First-principles data

At the Boltzmann equation in r²SCAN level, MgFe2PdO6 (R3) (remark: without scattering by spins) shows a ratio of the best direction's lattice thermal conductivity to the worst's at 300 K by the Boltzmann equation in r2SCAN of 1.11, a lattice thermal conductivity in its worst direction at 300 K by the Boltzmann equation in r2SCAN of 10.31 W/(m K) and a mean lattice thermal conductivity at 300 K by the Boltzmann equation in r2SCAN of 10.68 W/(m K).
At the Boltzmann equation in r²SCAN+rVV10 level, Mg2HgTe3 (Cc) shows a ratio of the best direction's lattice thermal conductivity to the worst's at 300 K by the Boltzmann equation in r2SCAN of 1.21, a lattice thermal conductivity in its worst direction at 300 K by the Boltzmann equation in r2SCAN of 1.05 W/(m K), a mean width of the phonons, as a share of their frequency, at 300 K by the Boltzmann equation in r2SCAN of 2.90 % and a mean lattice thermal conductivity in r2SCAN with dispersion forces at 300 K of 1.19 W/(m K).
According to Boltzmann equation in r²SCAN+rVV10, HgCdTeSe (R3m) (remark: without scattering by electrons) has a ratio of the best direction's lattice thermal conductivity to the worst's at 300 K by the Boltzmann equation in r2SCAN of 1.46, a lattice thermal conductivity in its worst direction at 300 K by the Boltzmann equation in r2SCAN of 0.70 W/(m K) and a mean lattice thermal conductivity at 300 K by the Boltzmann equation in r2SCAN of 0.91 W/(m K).
According to Boltzmann equation in r²SCAN, BaMn2Sb2 (I4/mmm) (remark: without scattering by spins) has a ratio of the best direction's lattice thermal conductivity to the worst's at 300 K by the Boltzmann equation in r2SCAN of 2.01, a lattice thermal conductivity in its worst direction at 300 K by the Boltzmann equation in r2SCAN of 1.31 W/(m K) and a mean lattice thermal conductivity in r2SCAN at 300 K of 2.2 W/(m K).
At the Boltzmann equation in r²SCAN+rVV10 level, LiPrAg2P2 (P-3m1) (remark: without scattering by electrons) shows a ratio of the best direction's lattice thermal conductivity to the worst's at 300 K by the Boltzmann equation in r2SCAN of 1.45, a lattice thermal conductivity in its worst direction at 300 K by the Boltzmann equation in r2SCAN of 1.11 W/(m K) and a mean lattice thermal conductivity in r2SCAN with dispersion forces at 300 K of 1.45 W/(m K).
According to Boltzmann equation in r²SCAN, ZrVO4 (P2/c) (remark: without scattering by spins) has a ratio of the best direction's lattice thermal conductivity to the worst's at 300 K by the Boltzmann equation in r2SCAN of 1.71, a lattice thermal conductivity in r2SCAN at 300 K in the worst direction of 6.31 W/(m K) and a mean lattice thermal conductivity at 300 K by the Boltzmann equation in r2SCAN of 8.77 W/(m K).
At the Boltzmann equation in r²SCAN level, Ho5Pt2Te2 (Cmce) (remark: without scattering by electrons; metallic, and in good metals electrons carry most of the heat; the lattice part leaves out scattering by electrons, so may be too high) shows a ratio of the best direction's lattice thermal conductivity to the worst's at 300 K by the Boltzmann equation in r2SCAN of 1.15, a lattice thermal conductivity in its worst direction at 300 K by the Boltzmann equation in r2SCAN of 0.98 W/(m K) and a mean lattice thermal conductivity at 300 K by the Boltzmann equation in r2SCAN of 1.06 W/(m K).
According to Boltzmann equation in r²SCAN+rVV10, ZnMnGa4S8 (P-4) (remark: without scattering by spins) has a ratio of the best direction's lattice thermal conductivity to the worst's at 300 K by the Boltzmann equation in r2SCAN of 1.32, a lattice thermal conductivity in its worst direction at 300 K by the Boltzmann equation in r2SCAN of 9.95 W/(m K) and a mean lattice thermal conductivity in r2SCAN with dispersion forces at 300 K of 11.02 W/(m K).
According to Boltzmann equation in r²SCAN+rVV10, MgMnTe2 (P-4m2) (remark: without scattering by spins) has a ratio of the best direction's lattice thermal conductivity to the worst's at 300 K by the Boltzmann equation in r2SCAN of 1.05, a lattice thermal conductivity in its worst direction at 300 K by the Boltzmann equation in r2SCAN of 10.12 W/(m K) and a mean lattice thermal conductivity in r2SCAN with dispersion forces at 300 K of 10.27 W/(m K).
According to Boltzmann equation in r²SCAN+rVV10, CuGaSnS4 (I-4) has a ratio of the best direction's lattice thermal conductivity to the worst's at 300 K by the Boltzmann equation in r2SCAN of 1.33, a lattice thermal conductivity in its worst direction at 300 K by the Boltzmann equation in r2SCAN of 8.94 W/(m K), a mean width of the phonons, as a share of their frequency, in r2SCAN with dispersion forces at 300 K of 1.2 % and a mean lattice thermal conductivity at 300 K by the Boltzmann equation in r2SCAN of 9.93 W/(m K).
At the Boltzmann equation in r²SCAN level, ordered Mg0.125Cd0.875O (P3m1) shows a ratio of the best direction's lattice thermal conductivity to the worst's at 300 K by the Boltzmann equation in r2SCAN of 1.39, a lattice thermal conductivity in its worst direction at 300 K by the Boltzmann equation in r2SCAN of 5.71 W/(m K), a mean width of the phonons, as a share of their frequency, at 300 K by the Boltzmann equation in r2SCAN of 1.51 % and a mean lattice thermal conductivity at 300 K by the Boltzmann equation in r2SCAN of 6.45 W/(m K).
At the Boltzmann equation in r²SCAN level, LiAg3O4 (P-43n) (remark: without scattering by electrons; metallic, and in good metals electrons carry most of the heat; the lattice part leaves out scattering by electrons, so may be too high) shows a ratio of the best direction's lattice thermal conductivity to the worst's at 300 K by the Boltzmann equation in r2SCAN of 1.00, a lattice thermal conductivity in r2SCAN at 300 K in the worst direction of 7.10 W/(m K) and a mean lattice thermal conductivity at 300 K by the Boltzmann equation in r2SCAN of 7.07 W/(m K).
According to Boltzmann equation in r²SCAN, La2IrO6 (P21/c) (remark: without scattering by spins) has a ratio of the best direction's lattice thermal conductivity to the worst's at 300 K by the Boltzmann equation in r2SCAN of 1.30, a lattice thermal conductivity in its worst direction at 300 K by the Boltzmann equation in r2SCAN of 2.76 W/(m K) and a mean lattice thermal conductivity at 300 K by the Boltzmann equation in r2SCAN of 3.07 W/(m K).
According to Boltzmann equation in r²SCAN, Mg2ZnTe3 (Cc) has a ratio of the best direction's lattice thermal conductivity to the worst's at 300 K by the Boltzmann equation in r2SCAN of 1.12, a lattice thermal conductivity in r2SCAN at 300 K in the worst direction of 10.2 W/(m K), a mean width of the phonons, as a share of their frequency, at 300 K by the Boltzmann equation in r2SCAN of 0.92 % and a mean lattice thermal conductivity at 300 K by the Boltzmann equation in r2SCAN of 10.74 W/(m K).
At the Boltzmann equation in r²SCAN+rVV10 level, K2GdCl5 (Pnma) (remark: without scattering by spins) shows a ratio of the best direction's lattice thermal conductivity to the worst's at 300 K by the Boltzmann equation in r2SCAN of 1.59, a lattice thermal conductivity in its worst direction at 300 K by the Boltzmann equation in r2SCAN of 0.71 W/(m K) and a mean lattice thermal conductivity in r2SCAN with dispersion forces at 300 K of 0.864 W/(m K).
According to Boltzmann equation in r²SCAN, Ca2AlCrO5 (Ima2) (remark: without scattering by spins) has a ratio of the best direction's lattice thermal conductivity to the worst's at 300 K by the Boltzmann equation in r2SCAN of 1.19, a lattice thermal conductivity in its worst direction at 300 K by the Boltzmann equation in r2SCAN of 4.57 W/(m K) and a mean lattice thermal conductivity at 300 K by the Boltzmann equation in r2SCAN of 5.15 W/(m K).
At the Boltzmann equation in r²SCAN level, AgCuZnGeTe4 (I-4) (remark: without scattering by electrons) shows a ratio of the best direction's lattice thermal conductivity to the worst's at 300 K by the Boltzmann equation in r2SCAN of 1.24, a lattice thermal conductivity in its worst direction at 300 K by the Boltzmann equation in r2SCAN of 2.84 W/(m K), a mean lattice thermal conductivity at 300 K by the Boltzmann equation in r2SCAN of 3.29 W/(m K) and a mean lattice thermal conductivity in r2SCAN at 300 K in grains of 20 nm of 1.03 W/(m K).
At the Boltzmann equation in r²SCAN level, ScPtBi (F-43m) (remark: without scattering by electrons) shows a ratio of the best direction's lattice thermal conductivity to the worst's at 300 K by the Boltzmann equation in r2SCAN of 1.00, a lattice thermal conductivity in its worst direction at 300 K by the Boltzmann equation in r2SCAN of 12.04 W/(m K) and a mean lattice thermal conductivity at 300 K by the Boltzmann equation in r2SCAN of 12.04 W/(m K).
According to Boltzmann equation in r²SCAN, Ce3Pt3Bi4 (I-43d) (remark: without scattering by electrons or spins; metallic, and in good metals electrons carry most of the heat; the lattice part leaves out scattering by electrons, so may be too high) has a ratio of the best direction's lattice thermal conductivity to the worst's at 300 K by the Boltzmann equation in r2SCAN of 1.00, a lattice thermal conductivity in its worst direction at 300 K by the Boltzmann equation in r2SCAN of 1.06 W/(m K) and a mean lattice thermal conductivity in r2SCAN at 300 K of 1.06 W/(m K).
According to Boltzmann equation in r²SCAN+rVV10, Y2CS (R-3m) (remark: without scattering by electrons) has a ratio of the best direction's lattice thermal conductivity to the worst's at 300 K by the Boltzmann equation in r2SCAN of 1.31, a lattice thermal conductivity in its worst direction at 300 K by the Boltzmann equation in r2SCAN of 11.48 W/(m K) and a mean lattice thermal conductivity at 300 K by the Boltzmann equation in r2SCAN of 13.84 W/(m K).
According to Boltzmann equation in r²SCAN+rVV10, BiInS4 (P2/m) (remark: without scattering by electrons) has a ratio of the best direction's lattice thermal conductivity to the worst's at 300 K by the Boltzmann equation in r2SCAN of 5.74, a lattice thermal conductivity in its worst direction at 300 K by the Boltzmann equation in r2SCAN of 0.94 W/(m K) and a mean lattice thermal conductivity at 300 K by the Boltzmann equation in r2SCAN of 3.61 W/(m K).
At the Boltzmann equation in r²SCAN level, MnMoN2 (Pbcm) (remark: without scattering by spins) shows a ratio of the best direction's lattice thermal conductivity to the worst's at 300 K by the Boltzmann equation in r2SCAN of 2.40, a lattice thermal conductivity in its worst direction at 300 K by the Boltzmann equation in r2SCAN of 10.53 W/(m K) and a mean lattice thermal conductivity in r2SCAN at 300 K of 20.2 W/(m K).
At the Boltzmann equation in r²SCAN level, La3B2N3 (P2/m) (remark: without scattering by electrons; metallic, and in good metals electrons carry most of the heat; the lattice part leaves out scattering by electrons, so may be too high) shows a ratio of the best direction's lattice thermal conductivity to the worst's at 300 K by the Boltzmann equation in r2SCAN of 1.40, a lattice thermal conductivity in its worst direction at 300 K by the Boltzmann equation in r2SCAN of 3.88 W/(m K) and a mean lattice thermal conductivity in r2SCAN at 300 K of 4.84 W/(m K).
According to Boltzmann equation in r²SCAN, Mg3Se2S (Cc) has a ratio of the best direction's lattice thermal conductivity to the worst's at 300 K by the Boltzmann equation in r2SCAN of 1.22, a lattice thermal conductivity in r2SCAN at 300 K in the worst direction of 11.59 W/(m K), a mean width of the phonons, as a share of their frequency, at 300 K by the Boltzmann equation in r2SCAN of 0.75 % and a mean lattice thermal conductivity at 300 K by the Boltzmann equation in r2SCAN of 12.84 W/(m K).